Computed values

Mg2IrAg in #123 was studied in r2SCAN, where its free-carrier plasma energy without interband screening equals 6.03 eV, its lowest bare plasma energy over all polarisations equals 5.68 eV, its lowest volume plasmon energy E_p equals 14.00 eV, its Q_LSP (−ε′/ε″) at 633 nm equals 0.56, its solar absorptance at zero transmittance equals 33 % and its daylight transmittance of a 10 nm film equals 31 %.
Within r2SCAN, Sc3Ni4Ga2 in C2/m is found to have a density of states at the Fermi level of 0.59 per eV per atom.